Simulation summary

Compound & Space group & Case & Functional & Remark & IP [eV] \\
\hline
Pb₄SnTe₅ (lead tin telluride) & I4/mmm, No. 139 & (100) surface, 9.1 Å thick film & PBEsol & - & 4.5 \\
YWN3 & Ama2 & (100) surface, 7.5 Å film & HSEsol & - & 5.2 \\
InPbClI2 & Cmcm & sheet, 3 layers & N12-SX & - & 5.6 \\
KClF₆ & R-3, No. 148 & (11-20) surface, 7.5 Å thick film & TASK & - & 8.4 \\
Cs₄PtO₄ (cesium platinum oxide) & I4/m, No. 87 & (001) surface, 8.8 Å thick film & HSE06 & doubtful: this k-mesh is coarse for a metal & 3.2 \\
GeTe2 & I-42d & (110) surface, 8.2 Å film & LDA & - & 4.4 \\
PbSn2S3 & P-3m1 & (11-20) surface, 4.1 Å film & sX-LDA & - & 5.2 \\
sodium aluminum tetrafluoride (NaAlF₄) & Cmcm, No. 63 & (110) surface, 3.5 Å thick film & vdW-DF-cx & - & 8.1 \\